First-principles data

We ran DFT-r2SCAN on davanite (TiK2Si6O15) and found that its Bader partial charge averaged over K sites is 0.90 e, its Bader partial charge averaged over Ti sites is 2.47 e, its Bader partial charge averaged over Si sites is 3.34 e and its Bader partial charge averaged over O sites is -1.62 e.